DFT results

tetragonal Al₄Ca₂NiSn₂ (I4/mmm, no. 139), 119Sn Mössbauer spectrum by r²SCAN -> isomer shift against CaSnO3 or SnO2 (Sn) 1.92 mm/s, quadrupole splitting (Sn) -0.18 mm/s, field gradient Vzz (Sn) 2.18 ×10²¹ V/m², field gradient's asymmetry (Sn) 0.00
C12H25NO5 (P1) by r2SCAN + spin-orbit coupling -> valence spin splitting 0.00 meV, conduction spin splitting 0.00 meV